Simulation summary

With HSE, we obtain for a pair made of Ca incorporated on the La sublattice and Hf incorporated on the Al sublattice in rhombohedral LaAlO3 (energetically preferred configuration in each charge state) (remark: rough, as the host's stress is far from linear; the supercell may bias an open shell's anisotropy; not checked against measurements) a gradient of formation energy against tensile biaxial strain, (001) plane, charge +1, p-type limit (E_F at VBM) of -308 meV/%, a strain derivative of the defect formation energy for uniaxial stress along [100] (tensile strain positive), charge state +1, E_F at the VBM, minimum over defect orientations of -100 meV/% and a max ∂E_form/∂ε for [100] uniaxial stress, tension positive, maximum taken over orientations, charge state q = +1, ε_F = VBM of -45 meV/%. Calculations on Al(N(CH3)2)3 adsorbed on Al-terminated RuAl(100) precovered with 1.9 dmbd per nm² (1.61 nm² cell, dmbd: 2,3-dimethylbutadiene) with optB88-vdW//rev-vdW-DF2 (remark: the same calculation in rev-vdW-DF2 missed its lab check on clean surfaces; it binds differently on the clean surface) yield a change in adsorption energy relative to the clean surface (positive = weaker binding) of 2.10 eV. Calculations on the reaction Pd* + 2 Cl* + 2 H2(g) → Pd vacancy + PdH2(g) + 2 HCl(g) at a top Pd atom (originally bonded to 4 Cl) on (110) facet of α-PdCl2 (in-plane supercell area: 1.55 nm2) with rev-vdW-DF2//r2SCAN+rVV10 (remark: r2SCAN+rVV10 missed its lab check on which materials etch) yield a ΔE_overall per atom removed of 4.98 eV. With PBEsol on HSE06 geometries, we obtain for W incorporated on the Ge sublattice in rutile GeO2 (P42/mnm) (charge +1, spin 1/2, about D2h symmetry, nucleus: Ge with 6 O at 1.85 to 1.92 Å, 2.95 Å from the atom with the most spin, mean of 2 alike) (remark: the isotropic part lacks core polarization) an isotropic ⁷³Ge hyperfine constant of -91.8 MHz and a ⁷³Ge dipolar hyperfine constant T (A∥ = a_iso + 2T) of -0.98 MHz. With HSE06 on r2SCAN geometries, we obtain for an O atom (bonded to 4 Zn; 3.43 Å from the defect) at an O vacancy holding two H (charge +2; as one H on metal and a hydroxyl; the missing O was bonded to 2 Ga and 1 Zn; nearest metals Ga at 1.7 Å, Zn at 2.0 Å, Ga at 2.9 Å, Zn at 3.0 Å and Ga at 3.3 Å) in amorphous Ga-Zn oxide (Ga:Zn = 1:5) (remark: such values missed their lab check; a learned potential made the glass) a C_Q(¹⁷O) of 1.94 MHz. Calculations on a pair made of a substitutional Pt atom and a substitutional Te atom in diamond cubic Si (Fd-3m) (charge +1, spin 1/2, about Cs symmetry, nucleus: Si with 4 Si at 2.35 to 2.37 Å, 3.88 Å from the atom with the most spin, mean of 2 alike) with HSE yield a ∫(ρ↑ − ρ↓) dV over the atom's Voronoi cell of 0.043 electrons, a local s-channel spin population (PAW-sphere projection) of 0.004 electrons, a net p-electron spin within the atom's projector augmented-wave sphere of 0.014 electrons and an integrated d spin density inside the atomic PAW sphere of 0.002 electrons. Calculations on the band of the Al-O stretch of OH bonded to two Al (3 modes per cell) at the reacting site after the step O-SiMe3* + Al2Me6 → O-Al2Me5* + SiMe4 (earlier: SiMe3(NMe2) binds at O-H and loses NMe2 as HNMe2) on surface-hydroxylated α-Al2O3(0001) with bridge-bonded OH at an areal density of 15.3 nm⁻² (slab model with a cell area of 1.4 nm²) with r2SCAN+rVV10 (remark: the product may have lower forms) yield a d_avg of the bonds involved in the stretching mode of 1.817 Å and a longitudinal interatomic force constant (Cartesian IFC) of the bond of 10.8 eV/Å². Calculations on In interstitial in a-CaMgSi2O6 (E_F halfway between the valence and conduction band edges) with DD-PBE0 on r2SCAN geometries (remark: not checked against measurements; a learned potential made the glass) yield a q of the most stable charge state of 3 e.